Simulation summary

Crystal	System	Theory	Remark	Result
the aqueous cleavage of the Si-Si bond of Si(OH)3-SiH3 (a cluster model of silicon) by F⁻	3 further explicit waters, etchant at 1 mol/L, associative path	ωB97M-V/SMD//B3LYP-D4	this method missed its lab check	Gibbs free energy change from the separated reactants to the product complex at 25 °C -87.1 kJ mol⁻¹
amorphous In-Ga-Zn-O (In:Ga:Zn = 1:3:2)	O atom (neighbours Ga at 1.86 Å (which has 4 O), Ga at 1.92 Å (4 O), Ga at 1.95 Å (3 O); 2.98 Å from the defect) at an O vacancy (charge 0; the missing O was bonded to 2 Ga and 1 Zn; nearest metals Ga at 1.6 Å, Ga at 1.7 Å, Zn at 1.8 Å, Ga at 3.7 Å and Zn at 3.9 Å)	DFT-r2SCAN	such values missed their lab check; a learned potential made the glass	¹⁷O quadrupolar coupling constant C_Q 5.81 MHz; quadrupolar asymmetry 0.23